Calculated properties

Formula; Space group; Case; Functional; Remark; Result
gas-phase reaction TaEtF4 → TaHF4 + C2H4; -; -; r2SCAN-D4//PBE0-D3(BJ); not checked against measurements; reaction enthalpy at 298 K 149.7 kJ/mol
a-In–Ga–Zn–O with cation ratio In:Ga:Zn = 4:2:3; -; "In atom (bonded to 6 O; 3.49 Å from the defect) at an O vacancy (charge 0; the missing O was bonded to 3 In; nearest metals In at 1.6 Å, In at 2.0 Å, In at 2.2 Å, Ga at 3.0 Å and Zn at 3.2 Å)"; LAK on r2SCAN geometries; "such values missed their lab check, which had only other elements; a learned potential made the glass"; quadrupole coupling C_Q of ¹¹⁵In -205 MHz
surface reaction AlI2* → AlI* + I* on the Al-terminated γ-TiAl(110) surface; -; -; RPBE//rev-vdW-DF2; this method puts whole depositions too far uphill; reaction energy (each species adsorbed separately) 0.13 eV
a-In–Ga–Zn–O with cation ratio In:Ga:Zn = 2:1:3; -; "Zn atom (bonded to 4 O; 3.25 Å from the defect) at an O vacancy holding one H (charge -1; as H on metal; the missing O was bonded to 2 In, 1 Ga and 1 Zn; nearest metals In at 2.1 Å, Zn at 2.1 Å, Ga at 2.1 Å, In at 2.2 Å and Zn at 3.3 Å)"; r2SCAN meta-GGA; "not checked against measurements; a learned potential made the glass; metals trap two of the electrons, and in HSE06 such forms are almost never as stable as charge +1; includes a lasting rearrangement of the glass; without the cell's charged background, about 0.2 eV higher per unit of positive charge; with the core hole its sign may differ"; "initial-state Zn 1s binding-energy shift (relative to its element's mean in the defect-free film) 0.35 eV; initial-state Zn 1s binding-energy shift (relative to the same atom without the defect) 0.24 eV"
otherwise clean Si(001)-2×1; -; "band of the Si-Cl stretch of Cl bonded to Si (mixed with the motion of the slab's own bonds; one mode per cell) at the reacting site before the step Cl* + H* → HCl(g) (at the two atoms of one dimer (Si-Cl and Ge-H)), 2.4 nm² cell"; r2SCAN+rVV10; -; "harmonic wavenumber 518 cm-1; harmonic wavenumber with D in place of H 531 cm-1"
gaseous SnH3(NHtBu); -; name: (tert-butylamido)trihydridotin; PBE0-D3(BJ)//ωB97X-D3(BJ); not checked against measurements; "vertical ionization energy 8.19 eV; adiabatic ionization energy 7.60 eV"
F-covered amorphous HfO2 (6.7 F atoms/nm²); -; etch step *HfF4 + *O + HF(g) + H2O(g) → *HfF4-F + *O-H + H2O(g) (HF splitting its H-F bond over HfF4 and O, with H2O as the proton's relay), initial first coordination shell of one Hf: O at 1.96, 2.03, 2.03 Å and F at 2.16, 2.18, 2.25, 2.43 Å, in-plane cell area 1.19 nm²; r2SCAN+rVV10; "not checked against measurements; a barrierless path may exist; a higher saddle may lie on the way; one patch of a glass that a learned potential made; one site of one small amorphous model; the saddle covers only a later part of the step; the surface is metastable, as it has a lower form"; "activation barrier (from the adsorbed state) 0.29 eV; transition-state energy (relative to the separated reactants) -1.80 eV"
MgO; Fm-3m; recoiling O atom, bonded to 6 Mg, 184-atom cell at 0 K, kicked about 3° off [211], 33° from pointing at a bonded neighbour, on a line that passes 1.1 Å from the Mg atom 1.8 Å ahead; r2SCAN molecular dynamics; the pseudopotentials are a few % off in the closest collision; "greatest kinetic energy of any other atom (after a recoil of 67.5 eV) 27.4 eV; greatest kinetic energy of any other atom (after a recoil of 74 eV) 27.9 eV"
clean (110) surface of tungsten; -; "reaction HfCp2Cl2 → C10H9Cl2Hf* + H* (by C-H scission; HfCp2Cl2 = dichlorobis(cyclopentadienyl)hafnium) at a full inhibitor layer of bis(dimethylamino)dimethylsilane (bound by SiMe2(NMe2)2 → SiC4H12N* + C2H6N*; 1.3 per nm²), 1.48 nm² periodic slab, gas held at 10 Pa"; transition-state theory on rev-vdW-DF2//r2SCAN+rVV10; "not checked against measurements; assumes that the H is carried off; the inhibitors move aside, over an unknown barrier; with estimated vibrations"; "log10 of the net rate per site in s⁻¹, ignoring competing reactions (150 °C) -14.2; log10 of the net rate per site in s⁻¹, ignoring competing reactions (250 °C) -11.9; log10 of the net rate per site in s⁻¹, ignoring competing reactions (350 °C) -10.2"
bare (010) surface of NiSi (space group Pnma, b < a and b < c); -; "I atom (in I2Si; bonded to Si, and to Ni of the surface; one of 2 alike) of reacted SiI4 (split into I2Si (on Ni and Si) and 2 × I (on Ni and Si)), θ = 0.89 nm⁻²"; RPBE ΔSCF on r2SCAN+rVV10 geometries; "its lab check passed, but had no case like this; the thin slab distorts; the surface is metastable, as it has a lower form; other products may be lower"; core-level I 3d5/2 binding energy (from the Fermi level, calibrated to one measured line) 619.68 eV
Ru7B3; P6_3mc; crystal structure from r2SCAN; LAK; -; "ballistic conductance per area (across the (0001) plane) 0.557 ×10¹⁵ S/m²; ballistic conductance per area (across the (10-10) plane) 0.442 ×10¹⁵ S/m²; ballistic conductance per area (across the (11-20) plane) 0.444 ×10¹⁵ S/m²; ballistic conductance per area (across the (10-11) plane) 0.541 ×10¹⁵ S/m²"
gas-phase reaction SiCl3(O2CH) → SiHCl3 + CO2; -; -; CCSD(T)//PBE0-D3(BJ); not checked against measurements; activation enthalpy at 298 K (one step) 245.6 kJ/mol